potassium copper mercury fluoride (K2CuHgF6) (space group No. 87) was studied in r²SCAN, where its effective valence band density of states (300 K) equals 7.9e+19 cm^-3, its energy offset ΔE to the next same-spin valence band equals 1.01 eV and its magnitude of the VBM offset between spin channels equals 0.46 eV.
La4RuPt (space group C2/c) was studied in r²SCAN, where its electronic density of states at the Fermi level N(EF) equals 0.75 per eV per atom.
Within r²SCAN, Nb3GeC (space group No. 63) is found to have a germanium electric field gradient (Vzz) of -2.16 ×10²¹ V/m², an asymmetry parameter of the electric field gradient at Ge of 0.71, a Ge quadrupolar coupling constant CQ (absolute value) of 10.3 MHz, a highest ν_NQR(Ge) of 1.64 MHz, a carbon electric field gradient (Vzz) of -0.84 ×10²¹ V/m² and an asymmetry parameter of the electric field gradient at C of 0.56.
Within r2SCAN+rVV10, TiGeSe3 (space group No. 62) is found to have a VB1–VB2 splitting of 0.00 eV.
barium lanthanum niobium oxide (Ba2LaNbO6) (space group No. 12) was studied in r²SCAN, where its ∂Eg/∂p equals 12.0 meV/GPa, its theoretical volumetric deformation potential of the energy gap equals -1.55 eV, its theoretical hydrostatic deformation potential of the lowest direct gap (dE/d ln V) equals -2.99 eV and its bulk modulus under hydrostatic loading equals 128 GPa.
Within r²SCAN, the Ca-Ga-Sn compound Ca2GaSn2 (space group No. 12) is found to have a lightness in the CIE L*a*b* color space of 77, a redness (a*) of 3, a b* of -7 and a chroma (C*ab) of 7.
Within r²SCAN, Y5Si3N9 (space group Cmce) is found to have an electron DOS effective mass of 2.6 m₀, a conduction-band effective DOS at 300 K of 1e+20 cm^-3, a spacing of the two lowest CBs of 0.00 eV, a hole effective mass of 1.3 m₀, a valence-band density-of-states effective mass of 1.7 m₀ and an effective valence band density of states (300 K) of 5.5e+19 cm^-3.
Cd3(SeO3)2(SeO4) (space group No. 4) was studied in r²SCAN, where its formation enthalpy equals -1.1 eV atom⁻¹.
Within r²SCAN, the Sr-Ru-Pd-Sn compound SrRuPdSn2 (space group No. 129) is found to have a mean atoms-in-molecules (AIM) charge on Sr of 1.42 e, a mean atoms-in-molecules (AIM) charge on Ru of -0.74 e, a mean atoms-in-molecules (AIM) charge on Pd of -0.97 e and a mean atoms-in-molecules (AIM) charge on Sn of 0.14 e.
Within r2SCAN+rVV10, the 193Ir Mössbauer effect in iridium vanadium iodide (IrVI6) (space group No. 162) is found to have a chemical isomer shift of Ir relative to iridium metal of -1.74 mm/s.
Nb2CuAl3 (space group P63/mmc) was studied in r²SCAN, where its modulus of rigidity (G) equals 122 GPa, its modulus of elasticity in tension equals 292 GPa, its Poisson's ratio equals 0.20, its mass density equals 6.06 g/cm³, its bulk modulus under hydrostatic loading equals 162 GPa and its AU equals 0.01.
Within r²SCAN, lanthanum cobalt platinum carbide (La2CoPtC) (space group No. 123) is found to have a logarithmic volume derivative of the magnetic moment of 2.38 and a bulk modulus under hydrostatic loading of 100 GPa.